First-principles data

With PBE0-D3(BJ)//ωB97X-D3(BJ), we obtain for gaseous BHMeCl (name: chloro(methyl)borane) (remark: not checked against measurements; the ion is at best metastable) an adiabatic electron affinity of -0.15 eV and an anion vertical detachment energy of 0.57 eV.
With optB88-vdW//rev-vdW-DF2, we obtain for cleavage of hydrogen from surface-bound CH2NH2, with CHNH2 and H both staying adsorbed, on CoSi2(111) terminated by silicon (remark: not checked against measurements) a reaction energy (each species adsorbed separately) of 0.12 eV.
Calculations on the Cu_{Ga} defect in CuAu-ordered Ga0.5Al0.5As (P-4m2, tetragonal) (ordered alloy) with r2SCAN with HSE06 band edges (remark: this method missed its lab check) yield a highest stable charge of 0.00 e and a lowest stable charge of -2 e.
Calculations on a single Cu adatom on Ru(0001) with Ir in a quarter of its top layer with RPBE (remark: the same calculation in r2SCAN+rVV10 missed its lab check on metal adatoms; the added element's arrangement is assumed) yield an adsorption energy from the free atom (negative if bound) of -2.772 eV.
With HSE06, we obtain for tetragonal (P42/nmc) HfO2 with Y on 6.25% of the cation sites, compensating vacancies on 1.56% of the O sites and uncompensated vacancies on 1.56% of the O sites (stress-free, one quasi-random Hf30Y2O62 cell) (remark: the same calculation in r2SCAN+rVV10 missed its lab check; the tetragonal cell is distorted, and is tetragonal only on average) a mean static permittivity (at fixed strain) of 31.5, a lowest principal static permittivity (at fixed strain) of 20.9, a middle principal static permittivity (at fixed strain) of 30.7 and a highest principal static permittivity (at fixed strain) of 43.0.
Calculations on the reaction O-H* + Hf(MeCp)2Me(OMe) → O-Hf(MeCp)2Me* + MeOH (Hf(MeCp)2Me(OMe) = methoxo(methyl)bis(methylcyclopentadienyl)hafnium) at a full inhibitor layer of (dimethylamino)trimethylsilane (bound by SiMe3(NMe2) + H* → SiC3H9* + C2H7N; 2.8 per nm²) on non-crystalline SiO2 with 4.1 surface OH groups per square nanometer (1.45 nm² periodic slab model) with ωB97M-V//r2SCAN+rVV10 (remark: not checked against measurements; a higher saddle may lie on the way; one patch of a glass that a learned potential made; the slab has a lower form) yield a transition-state energy (relative to the separated reactants) of 2.02 eV, an activation barrier (from the adsorbed state) of 2.86 eV and a shift of the transition-state energy by the inhibitor (inhibited less uninhibited surface, each at its best site) of 2.94 eV.
Calculations on CrB-type YSi with LAK (remark: not checked against measurements) yield a ballistic conductance per area (across the (001) plane) of 0.689 ×10¹⁵ S/m², a ballistic conductance per area (across the (100) plane) of 0.189 ×10¹⁵ S/m², a ballistic conductance per area (across the (010) plane) of 0.280 ×10¹⁵ S/m², a ballistic conductance per area (across the (110) plane) of 0.208 ×10¹⁵ S/m², a ballistic conductance per area (across the (101) plane) of 0.530 ×10¹⁵ S/m² and a ballistic conductance per area (across the (011) plane) of 0.653 ×10¹⁵ S/m².
Calculations on Sn_{Hf}-C_{O} in monoclinic HfO2 (charge +4, at a 3-fold site of O, C1 symmetry, local vibrational mode: the 2nd highest of 3) with r²SCAN (remark: its lab check passed, but had no case like this) yield a harmonic wavenumber of 1366 cm-1 and a harmonic wavenumber (¹³C in place of ¹²C at the defect's C) of 1328 cm-1.
With rev-vdW-DF2, we obtain for the surface reaction CH2NH2(a) → CHNH2(a) + H(a) on the N termination of ε-TaN(10-11) (remark: not checked against measurements) a reaction energy (each species adsorbed separately) of -0.55 eV.
With r2SCAN+rVV10, we obtain for monoclinic (P21/c) ZrO2 with Si on 12.5% of the cation sites, with the dopants filling adjacent cation planes in turn, normal to the polar phase's a axis (stress-free, Zr28Si4O64 cell) a monoclinic angle of 99.4 degrees and a volume per cation site of 34.37 Å³.
Calculations on a free-standing 0.75 nm diameter [111] nanowire of Nb (Im-3m) (7 atoms per repeat) with r²SCAN (remark: magnetic here, unlike the bulk, perhaps spuriously) yield a largest atomic magnetic moment of 0.32 μB, a lowest atomic magnetic moment (negative if opposed to the largest) of -0.05 μB and a net sum of the atomic magnetic moments (per 7-atom cell) of 1.87 μB.
With scalar-relativistic r2SCAN, we obtain for the hydrogen–nickel neutral-atom pair in isolation (unrestricted formalism, lowest electronic state obtained) an expectation value of S² (0.6 Å apart) of 0.75, an expectation value of S² (0.7 Å apart) of 0.75, an expectation value of S² (0.8 Å apart) of 0.75, an expectation value of S² (0.9 Å apart) of 0.76, an expectation value of S² (1 Å apart) of 0.76 and an expectation value of S² (1.1 Å apart) of 0.76.
Calculations on the gas-phase reaction GaH2(SH) → GaH2 + SH with CCSD(T)//PBE0-D3(BJ) (remark: not checked against measurements) yield a bond dissociation enthalpy at 298 K of 370.2 kJ/mol.
With r2SCAN+rVV10//rev-vdW-DF2, we obtain for the reaction NiCp2* → Ni(cyclo[CCHCHCHCH])(Cp)* + H* on Ni/Si-terminated NiSi(111) (remark: the same calculation in rev-vdW-DF2 missed its lab check) an activation barrier from the adsorbed reactant of 0.92 eV and an energy of the transition state relative to the gas-phase reactant of -0.85 eV.
With r2SCAN on r2SCAN+rVV10 geometries, we obtain for an N atom (in C2H6N; bonded to 2 C, and to Si of the surface) of reacted Sn(NMe2)4 (split into C6H19N3Sn (with H from the slab, on Si) and C2H6N (on Si)) on Si(100)-(2×1), with one OH and one H on each dimer, and every OH on the same side of the row (coverage 0.85 per nm²) (remark: other products may be lower) a Bader charge of N (ground state) of -1.54 e, a Bader charge of N (with the core hole, counting its charge) of -1.34 e and an adsorbate's gain of Bader electrons with the core hole (which overstates the charge transfer) of 0.20.
With r2SCAN+rVV10, we obtain for a neutral B atom on Ge's site in clean strained Ge(001)-(2×1), ε_∥ = −3.0% (1.20 nm² simulation cell) a mean length of the B atom's bonds to the host (in the top atomic layer) of 2.07 Å, a mean length of the B atom's bonds to the host (in the second atomic layer) of 2.11 Å, a mean length of the B atom's bonds to the host (in the third atomic layer (between the dimer rows)) of 2.12 Å, a mean length of the B atom's bonds to the host (in the third atomic layer (under a dimer row)) of 2.09 Å, a mean length of the B atom's bonds to the host (in the fourth atomic layer (between the dimer rows)) of 2.13 Å and a mean length of the B atom's bonds to the host (in the fourth atomic layer (under a dimer row)) of 2.09 Å.